DFT results

crystal & symmetry & functional & result \\
\hline
Co₅Cu₂Ag₇ & P4/mmm, #123 & LDA & density of states N(E) averaged over approximately EF ± 0.4 eV 1.050 states/eV per atom; spin polarization P close to the Fermi level -72.57 %; largest local spin magnetic moment μ_spin 1.689 μB \\
Cs₂PtBi₂ & Cmcm, #63 & PBEsol & CBM effective mass 0.18 m0 \\
NiMn2TiO6 & R3 & r2SCAN & Voigt–Reuss–Hill shear modulus 82.86 GPa; E_VRH 218.4 GPa; elastic modulus C11 334.9 GPa; elastic modulus C12 158.2 GPa; elastic modulus C13 133.3 GPa; elastic modulus C33 287.9 GPa \\
ordered Ta₀.₅Nb₀.₅Co & P2₁/m, #11 & MACE-MPA-0 (machine-learned potential) & lowest zone-centre optic mode frequency (negative when imaginary) 47.12 1/cm \\